Simulation summary

Q: What does r2SCAN give for Sm2Pd4Ga3 (C2/m)?
A: The bulk modulus is 95 GPa.